Computed values

Q: What does HSE12s give for Hf2VC3 (space group I4/mmm)?
A: The DOS within ~0.2 eV of E_F is 0.271 states/eV per atom.

Q: What does r2SCAN+rVV10 give for a neutral Se vacancy in a sheet of Ni5SiSe2 (32-atom cell, from the pure elements)?
A: The formation enthalpy is 2.23 eV.

Q: What does PET-OMAD-S (machine-learned potential) give for orthorhombic BaInSb (space group Pnma, #62)?
A: The ΔE_f is -0.73 eV atom⁻¹.

Q: What does r2SCAN+rVV10+SOC give for Pt substituting for Cu (6-fold site) in LaCu7O12 (space group Im-3) (1 in 14)?
A: The DOS within ~0.4 eV of E_F is 0.421 states/eV per atom.

Q: What does DFT-PBEsol give for monoclinic Ba2SrPd9 (space group C2/m, #12) (remark: doubtful: it relaxed to a cell whose proportions differ from the given one's by over 8%)?
A: The DOS within ~0.4 eV of E_F is 0.661 states/eV per atom.

Q: What does DFT (LDA) give for the orthorhombic TaW2Mo(0 1 0) surface (space group Immm, #71) (4.5-Å-thick slab)?
A: The DOS within ~0.2 eV of E_F is 1.236 states/eV per atom.

Q: What does hybrid DFT (HSE06) give for cubic Mg2NiCu (space group Fm-3m, #225)?
A: The DOS within ~0.2 eV of E_F is 0.317 states/eV per atom and the mean magnitude of the group velocity on the Fermi surface is 10.61 10⁵ m/s.

Q: What does HSEsol give for the trigonal CdGa2HfO6(10-10) surface (space group P-3m1, #164) (8.9-Å-thick slab)?
A: The theoretical band gap E_g is 2.80 eV.

Q: What does DFT-PBEsol give for cubic Sr3AlO (space group Pm-3m, #221)?
A: The cell volume per atom is 26.8 Å^3/atom.

Task: estimate the DFT (LDA) result for orthorhombic Sr8Sn4PO15 (space group Cmm2, #35) (remark: doubtful: the moment doesn't fit the electron count, so bands are partly filled on this k-mesh).
Answer: maximum site-projected spin moment 0.226 μ_B

Q: What does MS-PBEl give for tetragonal Ca2RhNi3Sb4 (space group P-4m2, #115)?
A: The DOS within ~0.4 eV of E_F is 0.588 states/eV per atom.

Q: What does DFT (r2SCAN) give for the tetragonal ScCr2Ga4(1 0 1) surface (space group I4/mmm, #139) (3.9-Å-thick slab) (remark: doubtful: the cell's symmetry or starting geometry may have kept it from a lower structure)?
A: The E_vac − E_F is 4.56 eV.

Q: What does AM05 give for a neutral native Ni interstitial (Ni_i) in trigonal Ni2In2Bi (space group P3m1, #156) (supercell of 30 atoms)?
A: The DOS within ~0.4 eV of E_F is 0.493 states/eV per atom.

Task: estimate the rSCAN result for cubic Al4AsP3 (space group Pm-3m, #221).
Answer: ΔE_f -0.36 eV atom⁻¹

Q: What does DFT (r2SCAN) give for a neutral vacant Ge site (VGe) (next to 1 Si and 3 Sn) in triclinic Si8Ge3Sn5 (space group P1, #1) (32-atom supercell, referenced to the pure elements)?
A: The formation enthalpy is 1.98 eV.

Task: estimate the DFT (r2SCAN) result for the tetragonal La2NTe(1 0 0) surface (space group P4/nmm, #129) (9.4-Å-thick slab).
Answer: DOS within ~0.2 eV of E_F 0.668 states/eV per atom

Task: estimate the v2-sregTM result for tetragonal Hf4GeSi (space group I422, #97).
Answer: DOS within ~0.2 eV of E_F 0.398 states/eV per atom

Task: estimate the DFT-PBEsol result for Zn substituting for Cu (ZnCu) in Heusler HfCu2Al (space group Fm-3m, #225) (site fraction 1/16).
Answer: DOS within ~0.4 eV of E_F 0.309 states/eV per atom

Q: What does MS0 give for TlAgMnSnBr6 (space group R3)?
A: The theoretical band gap E_g is 2.29 eV.

Task: estimate the r2SCAN+rVV10 result for Pd substituting for Rh (PdRh) in tetragonal YRS (space group I4/mmm, #139) (site fraction 1/10).
Answer: substitution energy E_sub 0.71 eV

Q: What does DFT (r2SCAN) give for the (11-20) surface of MgCdZn3Te5 (space group R3m) (4.4 Å film)?
A: The electron affinity χ is 2.93 eV.

Q: What does DFT-PBEsol give for Zn substituting for In in InFeB2O6 (space group R-3) (1 in 4) (remark: not the ground state)?
A: The substitution energy E_sub is 1.71 eV.

Task: estimate the DFT (LDA) result for the (100) surface of USiSe (space group I4/mmm) (5.8 Å film).
Answer: E_vac − E_F 3.96 eV

Q: What does DFT (r2SCAN) give for Sb substituting for P (next to 4 N) in P4N6O (space group Pnnm) (1 in 16)?
A: The cell parameter a is 6.232 Å, the lattice parameter b is 6.853 Å, the lattice parameter c is 6.885 Å, the mean dopant–neighbour distance over the 4 closest atoms is 1.934 Å and the change in cell volume per atom is 2.509 %.